First-principles data

Crystal  System  Theory  Remark  Result
diamond cubic silicon  substitutional N atom adjacent to a H interstitial defect (N_Si–Hᵢ), charge 0, C3v symmetry, local vibrational mode: the highest of 3, mainly a stretch of Si-H  HSE06 at r²SCAN's lattice  -  harmonic mode frequency ω (64-site supercell, Brillouin zone sampled at one point) 2261 cm⁻¹
α-cristobalite SiO₂(101) with a single-silanol density of 4.9 nm⁻²  gain peak (mostly the antisymmetric Si-O stretch of O bonded to two Si) in the infrared difference spectrum (after less before, reacting groups only, field normal to the surface, 20 cm-1 line width) of the step O-SiH2I* + H2O → O-SiH2(OH)* + HI (earlier: SiH2I2 binds at O-H and loses I as HI), 1.6 nm² supercell  r²SCAN+rVV10  such values missed their lab check in r2SCAN+rVV10; the product may have lower forms  harm. freq. 1188 cm⁻¹